First-principles data

| Formula | System | Method | Remark | Result |
|---|---|---|---|---|
| hydroxylated monoclinic HfO2(-111), with 2.3 terminal OH and 2.3 bridging OH per nm² | N atom (bonded to O and Co) of intact adsorbed Co(CO)3(NO), coverage 0.76 per nm² | PBEsol ΔSCF on r²SCAN+rVV10 geometries | its lab check passed, but had no case like this; a bond of the surface opens | N 1s core ionization energy (relative to the vacuum level of the surface with no adsorbate, calibrated using one experimental peak) 405.64 eV |
| bare GaN(10-10) | surface N atom (bonded to 3 Ga, and to C of the adsorbate; level with the adsorbate-free surface's top heavy atom; one of 2 alike) beside intact adsorbed hexafluorobutadiene, coverage 1.01 per nm² | HSE06 ΔSCF on r²SCAN+rVV10 geometries | its lab check passed, but had no case like this | N 1s core ionization energy (relative to the vacuum level of the surface with no adsorbate, calibrated using one experimental peak) 402.60 eV; N 1s core-level shift with respect to the substrate line 0.81 eV |
| bare β-Si3N4(10-10) | surface N atom (bonded to 4 Si; 1.9 Å below the adsorbate-free surface's top heavy atom; one of 3 alike) beside intact adsorbed HNMe2, coverage 0.76 per nm² | PBEsol ΔSCF on r²SCAN+rVV10 geometries | its lab check passed, but had no case like this; a bond of the surface opens | N 1s core ionization energy (relative to the vacuum level of the surface with no adsorbate, calibrated using one experimental peak) 404.22 eV; N 1s core-level shift with respect to the substrate line 0.56 eV |
| α-cristobalite SiO2(101) with 4.9 single silanols per nm² | N atom (in C2H7NSSb; bonded to 2 C and Sb; accepting an H bond from O) of the adsorbed product of the step O-Sb(NMe2)2* + H2S → O-Sb(NMe2)(SH)* + HNMe2 (earlier: Sb(NMe2)3 binds at O-H and loses NMe2 as HNMe2), coverage 0.61 per nm² | r²SCAN ΔSCF on r²SCAN+rVV10 geometries | its lab check passed, but had no case like this; the product may have lower forms; less sure, as electrons probably drifted into a level that the hole pulls down | N 1s core ionization energy (relative to the vacuum level of the surface with no adsorbate, calibrated using one experimental peak) 404.34 eV |